First-principles data

- Ir(111) with one fcc-bound O atom per four top-layer Ir atoms (2×2 periodicity), Br atom (bonded to Br, and to Ir of the surface) of intact adsorbed Br2, surface coverage 0.98 nm⁻²: r2SCAN+rVV10 (remark: at best metastable, as a reacted form is lower) Br–Br bond length 2.49 angstrom, Br–Ir bond length to the surface 2.45 angstrom, vertical position with respect to the top non-H surface atom prior to adsorption 1.1 angstrom